At the LAK on r2SCAN geometries level, a Ga atom (bonded to 5 O; 3.85 Å from the defect) at an O vacancy (charge 0; the missing O was bonded to 3 In; nearest metals In at 1.7 Å, In at 2.1 Å, In at 2.4 Å, Ga at 2.9 Å and Ga at 3.5 Å) in InGaZnO4 quenched into the amorphous state at 3 K ps⁻¹ (remark: such values missed their lab check; a learned potential made the glass) shows a ⁷¹Ga C_Q of 6.6 MHz.